First-principles data

When Cu3Li in Pm-3m, #221 is calculated with OFR2, the average volume per atom is 11.4 A^3/atom. When Cd2S3Sn in C2/m, #12 (Immm-ordered) is calculated with MACE-MPA-0 (machine-learned potential), the average volume per atom is 22.3 A^3/atom.